[HISS] orthorhombic calcium metagermanate perovskite, -2.25% biaxial strain in the (100) plane: calculated VBM–CBM gap = 5.24 eV